[GGA-PBEsol] Hf2NbCN2 (I4mm): electronic DOS in a window of about ±0.4 eV centered on the Fermi energy = 0.317 states/eV per atom
[r²SCAN] SrCa2Ga3Ge3H3 (R3): hole effective mass m_h* harmonically averaged over directions = 0.276 m_e, highest Γ-point phonon frequency of the simulation cell = 1237 cm^-1, mixing energy relative to CaGaGeH and SrGaGeH in the P3m1 structure = 1.981 meV per atom
[HSE06@PBE] akimotoite (MgSiO3), (0001) face, 9.1 Å film: EA = 0.9 eV
[r²SCAN] α-PbF2, (010) face, 9.6 Å film: surface formation energy = 0.4 J/m2